DFT results

[DFT-LDA] NiPt3S4 (Fmmm) (remark: doubtful: it includes the strain energy of another functional's geometry): energy of mixing from PtS and NiS in the P42/mmc structure = 10.98 meV/atom